{"formula": "Cs2AlTaO5", "sg": "P4/nmm, tetragonal", "xc": "r2SCAN", "magnetic moment [μB per atom]": 0.00}
{"formula": "Cs2AgBi", "sg": "Cmcm, orthorhombic", "xc": "r2SCAN+rVV10", "atomic volume [Å³ per atom]": 42.6}
{"formula": "Pd3Tl2S2", "sg": "R-3m, rhombohedral", "xc": "r2SCAN", "ρ_calc [g/cm³]": 9.30, "signed distance to the hull of all other phases (positive above) [meV per atom]": -20, "cohesive energy [eV per atom]": 3.62, "Fermi-level density of states [per eV per atom]": 0.49}
{"formula": "AgFeI4", "sg": "I-42m, tetragonal", "xc": "r2SCAN+rVV10", "ρ_calc [g/cm³]": 5.03, "cohesive energy [eV per atom]": 2.62}
{"formula": "GdCo2Ni4Si4", "sg": "C2/m, monoclinic", "xc": "r2SCAN", "site magnetic moment (max.) [μB]": 7.03, "μ_0M_s [T]": 0.00, "abs(P(E_F)) [%]": 0.0, "energy of the lowest non-ferromagnetic order relative to the ferromagnetic state [meV per magnetic atom]": -9}
{"formula": "C3PN3", "sg": "R3c", "xc": "r2SCAN+D4", "heat of formation [eV per atom]": 0.65}
{"formula": "Cr2O3F", "sg": "Amm2, orthorhombic", "xc": "r2SCAN+U+rVV10", "heat of formation [eV per atom]": -2.37}
{"formula": "ordered ZrI0.5Br1.5", "sg": "Pm, monoclinic", "xc": "r2SCAN+rVV10", "ρ_calc [g/cm³]": 5.73, "signed distance to the hull of all other phases (positive above) [meV per atom]": 20, "cohesive energy [eV per atom]": 4.35}
{"formula": "C15 CaNi2", "xc": "r2SCAN", "ρ_calc [g/cm³]": 5.80, "cohesive energy [eV per atom]": 3.92, "Fermi-level density of states [per eV per atom]": 0.74}
{"formula": "RbScCl3", "sg": "P63/mmc", "xc": "r2SCAN+rVV10", "remark": "the magnetic order is undecided", "magnetic moment [μB per atom]": 0.04}
{"formula": "BaBr2·2H2O", "sg": "C2/c", "xc": "r2SCAN", "ρ_calc [g/cm³]": 3.83, "signed distance to the hull of all other phases (positive above) [meV per atom]": -22, "cohesive energy [eV per atom]": 3.76, "experiment": "density = 3.824 g/cm³ (monoclinic)"}
{"formula": "LuCo2InO6", "sg": "Pmc21, orthorhombic", "xc": "r2SCAN", "modulus of rigidity (G) [GPa]": 108, "modulus of elasticity [GPa]": 279}